{"compound": "H at the Σ9 (114)[1-10] symmetric tilt grain boundary in fcc Cu", "system": "one solute atom per 1.08 nm²", "method": "r2SCAN", "remark": "not checked against measurements", "segregation energy of the interstitial solute to the free surface, referenced to an interstitial site in bulk Cu, most favourable site on either fracture surface (negative favours segregation) [eV]": -0.77}